Simulation summary

## TiSiO4 (P63mc), (10-10) surface, 4.8 Å film
PBEsol results
ionisation energy: 6.28 eV

## Hf2Ti2SnS10, Te substituting for S (next to 1 Sn and 2 Ti) in a sheet, 1 in 30
TM results
ionisation energy: 6.18 eV